First-principles data

| formula | case | functional | remark | result |
|---|---|---|---|---|
| reaction Ti(CH3)(Cp)* → Ti(Cp)* + CH3* on Si/Ti-terminated C54-TiSi2(131) (axes a < b < c) | - | r2SCAN+rVV10//rev-vdW-DF2 | this method puts whole depositions too far uphill | reaction energy (each species adsorbed separately) 0.58 eV |
| gaseous YCl | name: yttrium monochloride | G0W0@ωB97X-D3(BJ)//ωB97X-D3(BJ) | not checked against measurements | binding energy of occupied level 1 (counted from the highest, with levels of like energy grouped) 6.5 eV; binding energy of occupied level 2 (counted from the highest, with levels of like energy grouped) 11.7 eV; binding energy of occupied level 3 (counted from the highest, with levels of like energy grouped) 12.4 eV; binding energy of occupied level 4 (counted from the highest, with levels of like energy grouped) 24.0 eV; binding energy of occupied level 5 (counted from the highest, with levels of like energy grouped) 34.3 eV |